formula; space group; case; experiment; functional; result
Ga4NPAs2; I-4; -; -; r2SCAN; formation energy -0.41 eV/atom
high quartz (SiO2); -; under uniaxial strain of -0.5% in the [0001] direction; unstrained SiO2 (amorphous, fused silica): band gap = 9.0 eV (298 K); HSE06; calculated band gap 7.52 eV
Na3ZnCl5 (sodium zinc chloride); I4/mcm, No. 140; -; -; PET-OMat-S (machine-learned potential); formation energy -1.66 eV/atom
PbSi3; Fmm2; -; -; PBEsol; formation energy 0.35 eV/atom
Sr2Ge (strontium germanide); P63/mmc, No. 194; -; -; SevenNet-0 (machine-learned potential); "shear modulus (Hill average) 4.91 GPa; Young's modulus (Hill average) 13.94 GPa; elastic constant C11 40.22 GPa; elastic constant C12 39.27 GPa; elastic constant C13 17.88 GPa; elastic constant C33 38.25 GPa"
LiMoN2 (lithium molybdenum nitride); R3m, No. 160; biaxially strained by -1% in the (10-10) plane; -; SevenNet-l3i5 (machine-learned potential); "energy relative to the unstrained cell -2.039 meV/atom; mean in-plane stress, positive in tension -2.559 GPa"
GaY2N3 (gallium yttrium nitride); P3m1, No. 156; -; -; r2SCAN+rVV10; calculated band gap 0.82 eV
La2GeSiO7; Cm; -; -; PBE; bulk modulus 105 GPa